At the r2SCAN meta-GGA level, pyrite-type RhTe$_2$ shows a 4d-projected electron count per Rh site in the occupied bands of 8.3, a centre of gravity of the occupied Rh 4d states with respect to the Fermi energy of -3.11 eV, a 5s-projected electron count per Te site in the occupied bands of 1.8, a centre of gravity of the occupied Te 5s states with respect to the Fermi energy of -12.34 eV, a 5p-projected electron count per Te site in the occupied bands of 4.0 and a centre of gravity of the occupied Te 5p states with respect to the Fermi energy of -4.24 eV.

According to r2SCAN meta-GGA, La$_3$Ag$_2$Zn$_2$ (space group Immm, No. 71) has a 5d-projected electron count per La site in the occupied bands of 2.5, a centre of gravity of the occupied La 5d states with respect to the Fermi energy of -1.58 eV, a 4f-projected electron count per La site in the occupied bands of 0.1, a centre of gravity of the occupied La 4f states with respect to the Fermi energy of -1.37 eV, a 4d-projected electron count per Ag site in the occupied bands of 9.7 and a centre of gravity of the occupied Ag 4d states with respect to the Fermi energy of -5.15 eV.

According to r²SCAN+U, LiCrO2 (space group Fd-3m) has a 3d-projected electron count per Cr site in the occupied bands of 4.1, a mean energy of the filled chromium 3d states measured from the valence band edge of -2.36 eV, a 2p-projected electron count per O site in the occupied bands of 5.1 and a mean energy of the filled oxygen 2p states measured from the valence band edge of -3.64 eV.

According to r2SCAN meta-GGA, stillwellite-type PrGeBO$_5$ (space group P3$_1$, No. 144) has a 5d-projected electron count per Pr site in the occupied bands of 1.1, a mean energy of the filled praseodymium 5d states measured from the valence band edge of -2.70 eV, a 4s-projected electron count per Ge site in the occupied bands of 0.6, a mean energy of the filled germanium 4s states measured from the valence band edge of -7.18 eV, a 4p-projected electron count per Ge site in the occupied bands of 1.0 and a mean energy of the filled germanium 4p states measured from the valence band edge of -4.04 eV.

According to r²SCAN+rVV10, Bi$_2$SbAs (space group R$\bar{3}$m, No. 166) has a 6s-projected electron count per Bi site in the occupied bands of 1.9, a centre of gravity of the occupied Bi 6s states with respect to the Fermi energy of -10.87 eV, a 6p-projected electron count per Bi site in the occupied bands of 2.7, a centre of gravity of the occupied Bi 6p states with respect to the Fermi energy of -3.38 eV, a 5s-projected electron count per Sb site in the occupied bands of 1.7 and a centre of gravity of the occupied Sb 5s states with respect to the Fermi energy of -8.94 eV.

At the r2SCAN meta-GGA level, Ba$_2$InGaO$_5$ (space group Imma, No. 74) shows a 4s-projected electron count per Ga site in the occupied bands of 0.5, a mean energy of the filled gallium 4s states measured from the valence band edge of -6.10 eV, a 4p-projected electron count per Ga site in the occupied bands of 0.9, a mean energy of the filled gallium 4p states measured from the valence band edge of -3.65 eV, a 2p-projected electron count per O site in the occupied bands of 5.1 and a mean energy of the filled oxygen 2p states measured from the valence band edge of -2.01 eV.

At the r2SCAN meta-GGA level, VW2MnB4 (space group Pmm2) shows a 3d-projected electron count per V site in the occupied bands of 3.9, a centre of gravity of the occupied V 3d states with respect to the Fermi energy of -2.81 eV, a 5d-projected electron count per W site in the occupied bands of 5.0, a centre of gravity of the occupied W 5d states with respect to the Fermi energy of -4.06 eV, a 3d-projected electron count per Mn site in the occupied bands of 5.7 and a centre of gravity of the occupied Mn 3d states with respect to the Fermi energy of -2.94 eV.

According to r2SCAN meta-GGA, Y$_6$BiSe$_3$S$_2$ (space group C2/m, No. 12) has a 4d-projected electron count per Y site in the occupied bands of 2.1, a 6s-projected electron count per Bi site in the occupied bands of 1.5, a centre of gravity of the occupied Bi 6s states with respect to the Fermi energy of -11.75 eV, a 6p-projected electron count per Bi site in the occupied bands of 3.8, a centre of gravity of the occupied Bi 6p states with respect to the Fermi energy of -3.01 eV and a 4p-projected electron count per Se site in the occupied bands of 4.7.

At the r2SCAN meta-GGA level, TaMnFe2C (space group P4/mmm) shows a 2p-projected electron count per C site in the occupied bands of 3.5 and a centre of gravity of the occupied C 2p states with respect to the Fermi energy of -5.82 eV.

According to r2SCAN meta-GGA, Nb$_4$Pt$_5$Sn$_5$ (space group I$\bar{4}$, No. 82) has a 4d-projected electron count per Nb site in the occupied bands of 4.1, a mean energy of the filled niobium 4d states measured from the valence band edge of -2.29 eV, a 5d-projected electron count per Pt site in the occupied bands of 8.8, a mean energy of the filled platinum 5d states measured from the valence band edge of -3.99 eV, a 5s-projected electron count per Sn site in the occupied bands of 1.4 and a mean energy of the filled tin 5s states measured from the valence band edge of -7.40 eV.

At the r2SCAN meta-GGA level, NaAc(TeO$_3$)$_2$ (space group C2/c, No. 15) shows a 5p-projected electron count per Te site in the occupied bands of 2.0, a mean energy of the filled tellurium 5p states measured from the valence band edge of -4.09 eV, a 2p-projected electron count per O site in the occupied bands of 4.9 and a mean energy of the filled oxygen 2p states measured from the valence band edge of -2.32 eV.

According to r2SCAN meta-GGA, CaZnGa$_6$ (space group P4/mmm, No. 123) has a 3d-projected electron count per Zn site in the occupied bands of 9.9, a centre of gravity of the occupied Zn 3d states with respect to the Fermi energy of -8.13 eV, a 4s-projected electron count per Ga site in the occupied bands of 1.1, a centre of gravity of the occupied Ga 4s states with respect to the Fermi energy of -6.77 eV, a 4p-projected electron count per Ga site in the occupied bands of 2.3 and a centre of gravity of the occupied Ga 4p states with respect to the Fermi energy of -3.81 eV.

At the r2SCAN meta-GGA level, Cu$_4$GaP$_{10}$ (space group R3m, No. 160) shows a 3p-projected electron count per P site in the occupied bands of 3.5 and a centre of gravity of the occupied P 3p states with respect to the Fermi energy of -4.24 eV.

At the r²SCAN+rVV10 level, LaAg$_3$(CN)$_6$·3H$_2$O (space group P6$_3$/mcm, No. 193) shows a 4d-projected electron count per Ag site in the occupied bands of 9.7, a mean energy of the filled silver 4d states measured from the valence band edge of -3.19 eV, a 5d-projected electron count per La site in the occupied bands of 1.2, a mean energy of the filled lanthanum 5d states measured from the valence band edge of -4.79 eV, a 4f-projected electron count per La site in the occupied bands of 0.2 and a mean energy of the filled lanthanum 4f states measured from the valence band edge of -3.95 eV.

According to r²SCAN+U, Sr$_3$Cr$_2$O$_8$ (space group C2, No. 5) has a 3d-projected electron count per Cr site in the occupied bands of 3.9, a mean energy of the filled chromium 3d states measured from the valence band edge of -5.12 eV, a 2p-projected electron count per O site in the occupied bands of 5.0 and a mean energy of the filled oxygen 2p states measured from the valence band edge of -4.12 eV.

At the r²SCAN+rVV10 level, KBiGe2Cl8 (space group P-1) shows a 3p-projected electron count per K site in the occupied bands of 6.0, a mean energy of the filled potassium 3p states measured from the valence band edge of -12.08 eV, a 6s-projected electron count per Bi site in the occupied bands of 2.0, a mean energy of the filled bismuth 6s states measured from the valence band edge of -9.59 eV, a 6p-projected electron count per Bi site in the occupied bands of 1.8 and a 4s-projected electron count per Ge site in the occupied bands of 1.9.

At the r²SCAN+U level, WP$_3$O$_9$ (space group Cc, No. 9) shows a 5d-projected electron count per W site in the occupied bands of 3.9, a mean energy of the filled tungsten 5d states measured from the valence band edge of -2.62 eV, a 3p-projected electron count per P site in the occupied bands of 1.0, a mean energy of the filled phosphorus 3p states measured from the valence band edge of -7.58 eV, a 2p-projected electron count per O site in the occupied bands of 4.8 and a mean energy of the filled oxygen 2p states measured from the valence band edge of -5.30 eV.

At the r²SCAN+rVV10 level, Cs$_3$Hg$_2$Br$_7$ (space group Cmmm, No. 65) shows a 5p-projected electron count per Cs site in the occupied bands of 6.0, a mean energy of the filled cesium 5p states measured from the valence band edge of -7.42 eV, a 5d-projected electron count per Hg site in the occupied bands of 10, a mean energy of the filled mercury 5d states measured from the valence band edge of -6.06 eV, a 4p-projected electron count per Br site in the occupied bands of 5.6 and a mean energy of the filled bromine 4p states measured from the valence band edge of -1.71 eV.

According to r²SCAN+rVV10, C$_8$H$_{28}$AgBiBr$_8$N$_4$ (space group P$\bar{1}$, No. 2) has a 2p-projected electron count per C site in the occupied bands of 2.9, a mean energy of the filled carbon 2p states measured from the valence band edge of -5.76 eV, a 2p-projected electron count per N site in the occupied bands of 3.7, a mean energy of the filled nitrogen 2p states measured from the valence band edge of -8.83 eV, a 1s-projected electron count per H site in the occupied bands of 0.6 and a mean energy of the filled hydrogen 1s states measured from the valence band edge of -6.66 eV.

At the r2SCAN meta-GGA level, VNi$_{14}$As (space group P4/mmm, No. 123) shows a 3d-projected electron count per V site in the occupied bands of 3.9, a centre of gravity of the occupied V 3d states with respect to the Fermi energy of -2.71 eV, a 3d-projected electron count per Ni site in the occupied bands of 8.8, a centre of gravity of the occupied Ni 3d states with respect to the Fermi energy of -2.27 eV, a 4s-projected electron count per As site in the occupied bands of 1.7 and a centre of gravity of the occupied As 4s states with respect to the Fermi energy of -12.95 eV.

At the r2SCAN meta-GGA level, K$_2$PO$_4$ (space group P2$_1$/c, No. 14) shows a 3p-projected electron count per K site in the occupied bands of 6.0, a mean energy of the filled potassium 3p states measured from the valence band edge of -11.34 eV, a 3p-projected electron count per P site in the occupied bands of 1.1, a mean energy of the filled phosphorus 3p states measured from the valence band edge of -4.36 eV, a 2p-projected electron count per O site in the occupied bands of 4.9 and a mean energy of the filled oxygen 2p states measured from the valence band edge of -2.45 eV.

According to r²SCAN+rVV10, C$_{16}$H$_{12}$Cl$_2$HgN$_4$O$_2$ (space group P$\bar{1}$, No. 2) has a 2p-projected electron count per N site in the occupied bands of 3.5, a mean energy of the filled nitrogen 2p states measured from the valence band edge of -5.36 eV, a 1s-projected electron count per H site in the occupied bands of 0.6, a mean energy of the filled hydrogen 1s states measured from the valence band edge of -6.10 eV, a 3p-projected electron count per Cl site in the occupied bands of 5.5 and a mean energy of the filled chlorine 3p states measured from the valence band edge of -2.37 eV.

According to r2SCAN meta-GGA, Ba$_2$Ir$_2$Ga (space group C2/c, No. 15) has a 4p-projected electron count per Ga site in the occupied bands of 2.4 and a centre of gravity of the occupied Ga 4p states with respect to the Fermi energy of -2.72 eV.

At the r2SCAN meta-GGA level, La$_4$AuGe$_3$ (space group Pmm2, No. 25) shows a 5d-projected electron count per La site in the occupied bands of 2.1, a centre of gravity of the occupied La 5d states with respect to the Fermi energy of -1.91 eV, a 4f-projected electron count per La site in the occupied bands of 0.1, a centre of gravity of the occupied La 4f states with respect to the Fermi energy of -1.59 eV, a 5d-projected electron count per Au site in the occupied bands of 9.5 and a centre of gravity of the occupied Au 5d states with respect to the Fermi energy of -5.00 eV.